DFT results

Ag₃CuMg₂ [R3̄m, No. 166]; EAM (force field) (remark: doubtful: the cell and its end members may not have kept one structure); MgCu₂–MgAg₂ mixing energy (Fd3̄m endmembers as reference): 3.780 meV atom⁻¹